Computed values

| Compound | Symmetry | Case | Method | Remark | Result |
|---|---|---|---|---|---|
| the gas-phase ligand exchange ZrCl4 + SiH(CH3)3 → ZrHCl3 + SiCl(CH3)3 | - | - | transition-state theory with Eckart tunneling on ωB97M-V//ωB97X-D3(BJ) | not checked against measurements | log10 of the reaction probability per collision (100 °C, high-pressure limit) -17.9; log10 of the reaction probability per collision (200 °C, high-pressure limit) -15.2; log10 of the reaction probability per collision (300 °C, high-pressure limit) -13.5; log10 of the reaction probability per collision (400 °C, high-pressure limit) -12.3 |
| the reaction Mo(NH2)(HF)F5* → Mo(NH2)F5* + HF* on Mo/N-terminated β-Mo2N(001) | - | - | harmonic transition-state theory on optB88-vdW//rev-vdW-DF2 | the same calculation in rev-vdW-DF2 missed its lab check on barriers | log10 of the forward rate constant in s⁻¹ (200 °C) 11.5; log10 of the forward rate constant in s⁻¹ (300 °C) 11.8; log10 of the forward rate constant in s⁻¹ (400 °C) 11.9; log10 of the backward rate constant in s⁻¹ (300 °C, per site at unit coverages) 9.7 |
| electron-impact ion-pair formation of Ni⁺ and O⁻ from gas-phase NiO | - | - | PBE0-D3(BJ)//ωB97X-D3(BJ) | not checked against measurements; the double hybrid and the other functionals disagree | thermochemical threshold energy at 0 K 10.04 eV |
| amorphous multicomponent oxide with In, Ga and Zn cations in a mole ratio of 1:1:4 | - | Zn atom (bonded to 4 O; to 5 O without the defect; 3.80 Å from the defect) at an O vacancy (charge 0; the missing O was bonded to 2 Ga and 1 Zn; nearest metals Ga at 1.4 Å, Ga at 1.6 Å, Zn at 1.7 Å, Ga at 3.1 Å and Ga at 3.5 Å) | r²SCAN | such values missed their lab check; a learned potential made the glass | quadrupole coupling C_Q of ⁶⁷Zn -8.2 MHz; field-gradient asymmetry η 0.63 |
| amorphous InGaZnO4 | - | Ga atom (bonded to 4 O; 2.95 Å from the defect) at an O vacancy (charge 0; the missing O was bonded to 3 In and 1 Zn; nearest metals In at 1.3 Å, In at 2.1 Å, Zn at 2.2 Å, In at 2.9 Å and Ga at 3.0 Å) | r²SCAN | not checked against measurements; a learned potential made the glass; with the core hole its sign may differ | initial-state Ga 1s binding-energy shift (relative to its element's mean in the defect-free film) 0.18 eV; initial-state Ga 1s binding-energy shift (relative to the same atom without the defect) 0.22 eV |
| amorphous In-Zn mixed oxide with a molar In-to-Zn ratio of 1:1 | - | O atom (neighbours In at 2.08 Å (which has 5 O), In at 2.11 Å (5 O), In at 2.28 Å (6 O), In at 2.49 Å (6 O)), defect-free, quenched sample 1, 1 eV broadening, energy scale calibrated to ZnO's measured peak | r2SCAN with a full core hole | such values missed their lab check; a learned potential made the glass | onset of the O K-edge absorption (where the cross-section reaches 0.25 Mb) 531.27 eV; centroid of the O K-edge absorption (over 528 to 548 eV) 538.12 eV; peak energy of the O K-edge absorption (1st of 4 peaks) 532.9 eV; peak energy of the O K-edge absorption (2nd of 4 peaks) 535.1 eV; peak energy of the O K-edge absorption (3rd of 4 peaks) 537.9 eV; peak energy of the O K-edge absorption (4th of 4 peaks) 539.9 eV |
| the reaction Ir(cyclo[CCH2CH2CHCHCH2CH2CH])(MeCp)* → Ir(MeCp)* + cyclo[CCH2CH2CHCHCH2CH2CH]* on Ir(111) precovered with 5.0 O per nm² | - | 1.61 nm² cell | r2SCAN+rVV10//rev-vdW-DF2 | the same calculation in rev-vdW-DF2 missed its lab check on clean surfaces' barriers; only an estimate, as no saddle converged | activation barrier from the adsorbed reactant 2.10 eV; reverse activation barrier from the separately adsorbed products 2.35 eV |
| a-SiN:H with 20 at.% H (Si44N62H26 model) | - | reaction Si-H + CH3OH → Si-OCH3 + H2 of one molecule with one Si-H bond, at one 1.49 Å bond picked for a low product, with the attacked Si bonded to 1 H and 3 N, and the leaving H to 1 Si | r2SCAN+rVV10 | not checked against measurements; the glass is a bond-switching model | energy of the molecule beside the bond before it reacts (relative to the free gas and the empty glass) -0.73 eV |
| W on Se's site in free-standing monolayer WSe2 (2H) under 4% biaxial tension | - | - | r2SCAN+rVV10 | - | most stable charge with Fermi level in mid gap 0.00 e |
| surface reaction CH2CH(CH)O(ads) + O(ads) → CH2CH(C)O(ads) + OH(ads) on Mo(111) | - | - | harmonic transition-state theory on r2SCAN+rVV10//rev-vdW-DF2 | the same calculation in rev-vdW-DF2 missed its lab check on barriers | log10 of the forward rate constant in s⁻¹ (200 °C, per site at unit coverages) 2.0; log10 of the forward rate constant in s⁻¹ (300 °C, per site at unit coverages) 4.0; log10 of the forward rate constant in s⁻¹ (400 °C, per site at unit coverages) 5.4; log10 of the backward rate constant in s⁻¹ (300 °C, per site at unit coverages) 2.5 |
| bare TiSi2 (C54) (001) | - | reaction Ru(tmm)(CO)3 → Ru(tmm)(CO)2* + CO* (Ru(tmm)(CO)3 = tricarbonyl(trimethylenemethane)ruthenium) at a full inhibitor layer of 3-hexyne (bound by hexyne → C6H9* + H*; 2.6 per nm²), 1.57 nm² cell | optB88-vdW//r2SCAN+rVV10 | not checked against measurements; the slab has a lower form | reaction energy (from the separated reactants to the adsorbed products) 0.05 eV |
| gas-phase dissociative electron attachment e⁻ + GaH2(OtBu) → GaH(OtBu) + H⁻ | - | - | CCSD(T)//ωB97X-D3(BJ) | not checked against measurements | thermochemical threshold energy at 0 K 2.66 eV |
| bare TiN(100) | - | MoO2Cl2 adsorbed on a full inhibitor layer of hexanethiol (bound by HexSH → C6H13S* + ½ H2; 5.6 per nm²), less one molecule per cell,, 1.78 nm² cell | r2SCAN+rVV10 | - | shortest distance from the molecule's Mo to an inhibitor's S 2.43 Å; shortest distance from the molecule's O to the surface's Ti 1.87 Å; height of the precursor's Mo above the undisturbed layer's top heavy atom -6.8 Å; net Bader charge of the adsorbed molecule -1.25 e |
| wurtzite Al0.67Sc0.33N(0001) capacitor with short-circuited Mo(110) electrodes | - | 8 cation planes thick, ordered alloy with zigzag chains of the rarer cation, bcc Mo strained to fit the film, abrupt single-domain model, with 1 N added for each outermost cation at its top interface, polarized toward the top interface, at the interface that the polarization points toward | r2SCAN+rVV10 | not checked against measurements | distance from the film's outermost cations to the electrode's first plane 3.13 Å; buckling of the electrode's first plane 0.33 Å; Bader charge of the nearer half of the electrode 9.47 e/nm²; mean Bader charge of the film's outermost N -1.80 e; greatest height of the film's N beyond its outermost cations 2.36 Å |
| Cu | Fm-3m | under a constant hydrostatic pressure of 4 GPa, in tension along [100], other stresses relaxed, stress and strain counted from the hydrostatic state | r²SCAN | past the first instability in r2SCAN | strain enthalpy (at 40% tensile strain) 507.1 meV/atom; strain enthalpy (at 42.5% tensile strain) 554.9 meV/atom; strain enthalpy (at 45% tensile strain) 602.0 meV/atom |
| YPt2Sn | P63/mmc | r2SCAN structure | LAK + Boltzmann transport with a constant mean free path | the same calculation in r2SCAN missed its lab check; so anisotropic that a polycrystal's value can lie far from the mean | ordinary weak-field Hall coefficient at 295 K (negative if electron-like) (field along a) 2.79 ×10⁻¹⁰ m³/C; ordinary weak-field Hall coefficient at 295 K (negative if electron-like) (field along c) 4.71 ×10⁻¹⁰ m³/C; ordinary weak-field Hall coefficient at 295 K (negative if electron-like) (averaged over directions) 3.43 ×10⁻¹⁰ m³/C |
| ScSi | Cmcm | Si vacancy (V_Si) | r²SCAN | it's magnetic in only some functionals | relaxation volume (192-site supercell) -2.2 Å³; distance from the vacant site to the nearest Si atom 2.38 Å |
| carbon-containing 52.2° asymmetric Σ75 boundary with GB planes (3 -4 0) and (2 -11 10) in bcc tungsten | - | lowest arrangement found, 2.66 solute atoms per nm² | r2SCAN + Landauer transport | this method missed its lab check on pure metals' clean boundaries | specific resistance added to the clean boundary's 0.042 fΩ m²; specific resistance 1.67 fΩ m²; mean electron reflection probability (incident from the (3 -4 0) grain) 57.4 %; mean electron reflection probability (incident from the (2 -11 10) grain) 57.8 %; Landauer conductance per area 0.3456 ×10¹⁵ S/m² |
| α-cristobalite SiO2(101) with 2.4 OSiMe3 and 2.4 OH per nm² | - | F atom (bonded to C of the surface; accepting an H bond from O) of reacted F2 (split into F (on Si) and CH3F (with CH3 from the slab, with no bond to the surface)), coverage 0.61 per nm² | r2SCAN on r2SCAN+rVV10 geometries | one of several forms of this termination; other products may be lower | Bader charge of F (ground state) -0.69 e; Bader charge of F (with the core hole, counting its charge) 0.05 e; adsorbate's gain of Bader electrons with the core hole (which overstates the charge transfer) 0.27 |
| loss of one H atom from adsorbed NH2 to the Ru(10-15) surface, leaving NH* and H* | - | - | optB88-vdW//rev-vdW-DF2 | not checked against measurements | reaction energy (each species adsorbed separately) 0.01 eV |
| the gas-phase reaction Se(CF3)2 → Se(CF3) + CF3 | - | - | a collision-limit estimate on CCSD(T)//PBE0-D3(BJ) | not checked against measurements | log10 of an upper bound on the high-pressure rate constant in s⁻¹ (200 °C) -9.5; log10 of an upper bound on the high-pressure rate constant in s⁻¹ (300 °C) -4.4; log10 of an upper bound on the high-pressure rate constant in s⁻¹ (400 °C) -0.9 |
| unmodified platinum (111) | - | ordered monolayer of the thiol C4H10S (R-SH → RS* + ½ H2, R = butyl), 5 molecules per nm², 1 per cell | rev-vdW-DF2 | this kind of calculation missed its lab check; such changes were mostly too negative | change in work function on coating -2.34 eV |
| Si (Fd-3m) with Al on 1.56% of the Si sites (7.7×10²⁰ cm⁻³) | - | periodic array of neutral dopants, at the undoped r2SCAN lattice, no spin-orbit coupling | TASK on r2SCAN geometries | the same calculation in HSE06 missed its lab check | optical effective mass (undoped host with as many holes in rigid bands) 0.332 m_e; unscreened plasma energy (undoped host with as many holes in rigid bands) 1.79 eV |
| TiH(CH3)Cl2(ads) → Ti(CH3)Cl2(ads) + H(ads) on Al-terminated γ-TiAl(110) | - | - | rev-vdW-DF2 | - | Ti-H distance in the transition state (breaking bond) 2.47 Å; magnitude of the transition state's imaginary frequency (rigid slab) 460 cm-1; net Bader charge on the adsorbate in the transition state -1.71 e; zero-point correction to the forward barrier -0.08 eV |